First-principles data

Si0.5Ge0.5(100)-(2×1), with one H on each dimer atom, recoil ejection of SiH from the surface, kick 25° from the outward normal at a random open azimuth to the group SiH as a whole, which has 3 Si-Ge bonds to the surface and whose Si lies 1.47 Å below the highest atom, 1.22 nm² cell at 0 K by r2SCAN molecular dynamics (remark: not checked against measurements) → outward kinetic energy left to the SiH once it has escaped (estimated after a recoil of 8.095 eV) 0.08 eV, outward kinetic energy left to the SiH once it has escaped (estimated after a recoil of 8.54 eV) 0.42 eV, outward kinetic energy left to the SiH once it has escaped (estimated after a recoil of 10.4 eV) 2.15 eV